{"formula": "CaB₂C₂", "sg": "P4/mbm, no. 127", "xc": "r2SCAN+rVV10", "density [g/cm³]": 2.69, "energy above competing phases [meV/atom]": 23, "cohesive energy [eV/atom]": 6.47, "states at Fermi level [per eV per atom]": 0.11}
{"formula": "Mg2MoO5", "sg": "Cc", "xc": "r²SCAN", "density [g/cm³]": 4.19, "cohesive energy [eV/atom]": 5.45}
{"formula": "CrTa₅N₃", "sg": "Cm, no. 8", "xc": "r²SCAN", "density [g/cm³]": 14.29, "cohesive energy [eV/atom]": 7.29, "states at Fermi level [per eV per atom]": 0.40}
{"formula": "Au₂S (gold(I) sulfide)", "sg": "Pn3̄m, no. 224", "case": "no spin", "xc": "r2SCAN+rVV10", "density [g/cm³]": 9.78, "cohesive energy [eV/atom]": 3.60, "observed": "Au2S (cubic, Pn-3m): density = 11 g/cm³ (298 K)"}
{"formula": "PO₂F (phosphenic fluoride)", "sg": "P2₁2₁2₁, no. 19", "xc": "r2SCAN+rVV10", "density [g/cm³]": 2.80, "energy above competing phases [meV/atom]": 11, "cohesive energy [eV/atom]": 4.90}
{"formula": "Ta₄Si", "sg": "Fmmm, no. 69", "xc": "r²SCAN", "density [g/cm³]": 14.65, "energy above competing phases [meV/atom]": 88, "cohesive energy [eV/atom]": 7.60, "states at Fermi level [per eV per atom]": 0.63}
{"formula": "Ga₃S₇", "sg": "P1̄, no. 2", "xc": "r2SCAN+rVV10", "density [g/cm³]": 3.21, "energy above competing phases [meV/atom]": 26, "cohesive energy [eV/atom]": 3.65}
{"formula": "Sc2ZrTe5", "sg": "P1", "case": "no spin", "xc": "r2SCAN+rVV10", "density [g/cm³]": 5.54, "cohesive energy [eV/atom]": 4.55}
{"formula": "AuCr₂SbO₄", "sg": "P3, no. 143", "xc": "r2SCAN+U+rVV10", "density [g/cm³]": 7.43, "energy above competing phases [meV/atom]": 56, "states at Fermi level [per eV per atom]": 0.09}
{"formula": "NiAlAsSe", "sg": "P3m1, no. 156", "xc": "r2SCAN+rVV10", "density [g/cm³]": 5.55, "energy above competing phases [meV/atom]": 133, "cohesive energy [eV/atom]": 4.13, "states at Fermi level [per eV per atom]": 0.43}
{"formula": "CaCuSnS₂", "sg": "P4/nmm, no. 129", "xc": "r²SCAN", "density [g/cm³]": 4.35, "energy above competing phases [meV/atom]": 280, "cohesive energy [eV/atom]": 3.93, "states at Fermi level [per eV per atom]": 0.21}
{"formula": "SrMn₃O₄", "sg": "P6₃mc, no. 186", "xc": "r2SCAN+U", "density [g/cm³]": 4.39, "energy above competing phases [meV/atom]": 62}
{"formula": "Ag₃PtSbTe₄", "sg": "P2₁, no. 4", "xc": "r2SCAN+rVV10", "density [g/cm³]": 8.57, "energy above competing phases [meV/atom]": 40, "cohesive energy [eV/atom]": 3.33, "states at Fermi level [per eV per atom]": 0.26}
{"formula": "Co₅Al₆", "sg": "Immm, no. 71", "xc": "r²SCAN", "density [g/cm³]": 5.65, "energy above competing phases [meV/atom]": 47, "cohesive energy [eV/atom]": 4.57, "states at Fermi level [per eV per atom]": 0.31}
{"formula": "Cu₃FeGa₄O₉", "sg": "P6̄m2, no. 187", "xc": "r2SCAN+U", "density [g/cm³]": 5.94, "energy above competing phases [meV/atom]": 65}
{"formula": "GaTiN", "sg": "P3m1, no. 156", "xc": "r²SCAN", "density [g/cm³]": 6.11, "energy above competing phases [meV/atom]": 227, "cohesive energy [eV/atom]": 5.17, "states at Fermi level [per eV per atom]": 0.49}
{"formula": "Fe₉(OH)₂₇·5H₂O", "sg": "P1, no. 1", "xc": "r2SCAN+U+rVV10", "density [g/cm³]": 2.86, "energy above competing phases [meV/atom]": 45}
{"formula": "BiRuF₇", "sg": "Pnnm, no. 58", "case": "no spin", "xc": "r2SCAN+rVV10", "density [g/cm³]": 6.32, "cohesive energy [eV/atom]": 3.90, "states at Fermi level [per eV per atom]": 0.616}
{"formula": "LaMnAlO₄", "sg": "Pca2₁, no. 29", "xc": "r2SCAN+U", "density [g/cm³]": 5.70, "energy above competing phases [meV/atom]": 145}
{"formula": "Be₃Al₂C₃", "sg": "R3m, no. 160", "xc": "r²SCAN", "density [g/cm³]": 2.93, "energy above competing phases [meV/atom]": 106, "cohesive energy [eV/atom]": 5.33}
{"formula": "BaFe₂GeSe₆", "sg": "P1̄, no. 2", "xc": "r²SCAN", "density [g/cm³]": 4.69, "energy above competing phases [meV/atom]": 26, "cohesive energy [eV/atom]": 3.83, "states at Fermi level [per eV per atom]": 0.24}
{"formula": "Cu5GaO3S", "sg": "I4/mmm", "xc": "r2SCAN+rVV10", "density [g/cm³]": 6.14, "energy above competing phases [meV/atom]": 314, "cohesive energy [eV/atom]": 4.08, "states at Fermi level [per eV per atom]": 0.20}
{"formula": "FePd₂Au", "sg": "P4/mmm, no. 123", "xc": "r²SCAN", "density [g/cm³]": 12.80, "energy above competing phases [meV/atom]": -20, "cohesive energy [eV/atom]": 4.23, "states at Fermi level [per eV per atom]": 0.38}
{"formula": "Mg₂CoNi₃", "sg": "R3̄m, no. 166", "xc": "r²SCAN", "density [g/cm³]": 6.02, "energy above competing phases [meV/atom]": 21, "cohesive energy [eV/atom]": 3.80, "states at Fermi level [per eV per atom]": 0.74}
{"formula": "HgF2", "sg": "Cmce", "xc": "r²SCAN", "density [g/cm³]": 8.64, "cohesive energy [eV/atom]": 2.31, "observed": "HgF2 (Fm-3m): cohesive energy = 2.25 eV per atom (heats of formation)"}
{"formula": "1T-cobalt ditelluride", "xc": "r²SCAN", "density [g/cm³]": 7.50, "energy above competing phases [meV/atom]": 16, "cohesive energy [eV/atom]": 3.24, "states at Fermi level [per eV per atom]": 0.46, "observed": "CoTe2 (marcasite, Pnnm): density = 8 g/cm³ (from X-ray cell), cohesive energy = 3.1 eV per atom (atomization enthalpy at 298 K, emf cell)"}
{"formula": "LiMnAs", "sg": "P4/nmm, no. 129", "xc": "r2SCAN+rVV10", "density [g/cm³]": 4.23, "energy above competing phases [meV/atom]": -59, "cohesive energy [eV/atom]": 3.41, "observed": "density = 4.02 g/cm³ (LiMnP type, measured density)"}
{"formula": "RuInAs₂", "sg": "P3m1, no. 156", "xc": "r2SCAN+rVV10", "density [g/cm³]": 7.81, "energy above competing phases [meV/atom]": 379, "cohesive energy [eV/atom]": 3.88, "states at Fermi level [per eV per atom]": 0.59}
{"formula": "ScS₂", "sg": "C2/c, no. 15", "xc": "r2SCAN+rVV10", "density [g/cm³]": 2.80, "energy above competing phases [meV/atom]": 40, "cohesive energy [eV/atom]": 5.26}
{"formula": "FeIn2Si", "sg": "P21/m", "case": "no spin", "xc": "r²SCAN", "density [g/cm³]": 7.04, "cohesive energy [eV/atom]": 3.65, "states at Fermi level [per eV per atom]": 0.272}
{"formula": "CaZrO", "sg": "P4/nmm, no. 129", "xc": "r²SCAN", "density [g/cm³]": 4.79, "energy above competing phases [meV/atom]": 45, "cohesive energy [eV/atom]": 5.64, "states at Fermi level [per eV per atom]": 0.58}
{"formula": "Zr₂₁S₈", "sg": "I4/m, no. 87", "xc": "r²SCAN", "density [g/cm³]": 6.25, "cohesive energy [eV/atom]": 5.91, "states at Fermi level [per eV per atom]": 0.739}